Computed values

[PBEsol] rhombohedral Fe3Co4 (R3, #146): magnetic moment per atom = 1.95 μ_B/atom